Computed values

| Compound | Space group | Functional | Effective mass of electrons [mₑ] |
|---|---|---|---|
| BaSnP2O8 | C2/m | DFT-PBE | 0.69 |